{"compound": "Zn4WO7", "space_group": "F-43m", "method": "DFT-PBEsol", "stiffness matrix element C44 [GPa]": 55.11, "Poisson's ratio (Hill)": 0.394, "longitudinal wave speed c_L in a polycrystal [km s⁻¹]": 5.963, "speed of sound (shear waves, polycrystal) [km s⁻¹]": 2.491, "Θ_D (elastic) [K]": 356.9}
{"compound": "Fe2CoMn", "space_group": "R3m", "method": "PET-OMat-S (machine-learned potential)", "stiffness matrix element C44 [GPa]": 94.47, "Poisson's ratio (Hill)": 0.154, "longitudinal wave speed c_L in a polycrystal [km s⁻¹]": 5.439, "speed of sound (shear waves, polycrystal) [km s⁻¹]": 3.479, "Θ_D (elastic) [K]": 522.2}
{"compound": "Rb2NiO2", "space_group": "I4/mmm", "method": "MACE-MPA-0 (machine-learned potential)", "stiffness matrix element C44 [GPa]": 13.90, "Poisson's ratio (Hill)": 0.254, "longitudinal wave speed c_L in a polycrystal [km s⁻¹]": 3.639, "speed of sound (shear waves, polycrystal) [km s⁻¹]": 2.090, "Θ_D (elastic) [K]": 240.5}
{"compound": "LuScO2Cl2", "space_group": "P4mm", "method": "SevenNet-l3i5+D3(BJ) (machine-learned potential)", "remark": "doubtful: it relaxed to a cell whose proportions differ from the given one's by over 8%", "stiffness matrix element C44 [GPa]": 11.18, "Poisson's ratio (Hill)": 0.344}
{"compound": "Ca3TiCAs2", "space_group": "P-6m2", "method": "SevenNet-l3i5 (machine-learned potential)", "remark": "doubtful: it relaxed to a cell whose proportions differ from the given one's by over 8%", "stiffness matrix element C44 [GPa]": 27.59}
{"compound": "SiSSe", "space_group": "P3m1", "method": "PET-MAD-S 1.6+D3(BJ) (machine-learned potential)", "stiffness matrix element C44 [GPa]": 12.01}
{"compound": "ordered Sn0.25Si0.75Se2", "space_group": "P-4", "method": "PET-MAD-S 1.6 (machine-learned potential)", "stiffness matrix element C44 [GPa]": 24.09}
{"compound": "Fe5Pt3Ni2", "space_group": "P4/mmm", "method": "SevenNet-0 (machine-learned potential)", "stiffness matrix element C44 [GPa]": 75.80, "Poisson's ratio (Hill)": 0.356, "longitudinal wave speed c_L in a polycrystal [km s⁻¹]": 4.660, "speed of sound (shear waves, polycrystal) [km s⁻¹]": 2.200, "Θ_D (elastic) [K]": 314.6}
{"compound": "ordered Hg0.5Zn0.5Se", "space_group": "P3m1", "method": "DFT (LDA)", "remark": "doubtful", "stiffness matrix element C44 [GPa]": 18.00, "Poisson's ratio (Hill)": 0.354, "longitudinal wave speed c_L in a polycrystal [km s⁻¹]": 3.528, "speed of sound (shear waves, polycrystal) [km s⁻¹]": 1.677, "Θ_D (elastic) [K]": 192.5}
{"compound": "ordered AlSb0.25As0.75", "space_group": "P-43m", "method": "DFT-PBE", "stiffness matrix element C44 [GPa]": 47.16, "Poisson's ratio (Hill)": 0.246, "Vickers hardness (empirical model) [GPa]": 5.632, "longitudinal wave speed c_L in a polycrystal [km s⁻¹]": 5.443, "speed of sound (shear waves, polycrystal) [km s⁻¹]": 3.158, "Θ_D (elastic) [K]": 355.8}
{"compound": "Mg3Zn4O7", "space_group": "R3m", "method": "SevenNet-l3i5 (machine-learned potential)", "stiffness matrix element C44 [GPa]": 36.18, "Poisson's ratio (Hill)": 0.348, "longitudinal wave speed c_L in a polycrystal [km s⁻¹]": 6.507, "speed of sound (shear waves, polycrystal) [km s⁻¹]": 3.138, "Θ_D (elastic) [K]": 454.3}
{"compound": "fcc Ti", "method": "DFT (LDA)", "stiffness matrix element C44 [GPa]": 57.21, "Poisson's ratio (Hill)": 0.365, "longitudinal wave speed c_L in a polycrystal [km s⁻¹]": 5.859, "speed of sound (shear waves, polycrystal) [km s⁻¹]": 2.699, "Θ_D (elastic) [K]": 358.9, "experimental value": "Ti (P63/mmc): Poisson's ratio = 0.321 (isotropic), longitudinal speed of sound = 6070 m/s, or 6.07 km/s (298 K); Ti (phase not stated): transverse speed of sound = 3125 m/s, or 3.125 km/s (polycrystal, 293 K, isotropic, unbounded solid), Debye temperature = 420 K (calorimetric, from low-temperature heat capacity)"}